Simulation summary

compound  symmetry  system  theory  remark  substitution energy [eV]
In$_{3}$GaAl$_{4}$P$_{8}$  P3m1, No. 156  $\mathrm{Si_{Ga}}$, on 1 of 4 sublattice sites  HSE06  doubtful: it includes the strain energy of another functional's geometry  1.7
Pt2Te3  C2/m  Ag substituting for Pt (next to 6 Te), 1 in 12  r²SCAN  -  1.8